* Sc2S3 (scandium(III) sulfide) (P2_1/m, #11): r²SCAN+rVV10 formation energy per atom -2.17 eV per atom [experiment: Sc2S3 (Fddd): formation enthalpy -1171.5 kJ/mol (298 K)]
* HgSb2O6 (P-31m, #162): r²SCAN+D4 formation energy per atom -1.33 eV per atom
* Bi3Te4 (R-3m, #166): r²SCAN+D4 magnetization M 0.00 μB per atom
* Zr4Al2C5 (P-3m1, #164): r²SCAN magnetization M 0.00 μB per atom
* Rb2Bi6O3S6Cl2 (P-1), (01-1) surface: r²SCAN+rVV10 surface energy 0.41 J/m^2
* CsGaS2-mC16 (C2/c): HSE magnetization M 0.00 μB per atom
* CdIn3GeN5 (10-3) surface (P2_1, #4): r²SCAN surface energy 1.43 J/m^2
* CaPbV2O8 (Cc, #9): r²SCAN+U compression modulus 97 GPa
* Sr2AuAs (Fm-3m): G0W0 with spin-orbit coupling calculated energy gap 0.90 eV
* KLiWO4 (lithium potassium tungstate) (Cc, #9): r²SCAN crystallographic density D_x 4.16 g cm⁻³, E_hull (compound itself excluded from the hull) 6 meV/atom, E_coh 5.50 eV per atom
* Bi3GeVMoO12 (Cc, #9): r²SCAN formation energy per atom -1.89 eV per atom
* TlSr2NbO6 (P2_1/c, #14): GGA-PBEsol formation energy per atom -2.44 eV per atom